PBE0-D3(BJ) on r2SCAN+rVV10 geometries predicts that the reaction Si-O + HCl → Si-Cl + H-O of one molecule with one Si-O bond in ordinary-density a-SiO2 constructed with a bond-switching algorithm (one scissile bond of 1.64 Å selected for a low-lying transition state, with 4 O around the target Si and 2 Si around the leaving O, whose other bond is at 113° to it) (remark: barely checked against measurements; the glass is a bond-switching model; probably about 0.2 eV too low, to judge by coupled cluster on molecules) has a TS energy (relative to the isolated molecule and bare glass) of 0.74 eV and an activation energy E_a from the lowest-energy pre-reaction state at the bond of 1.03 eV.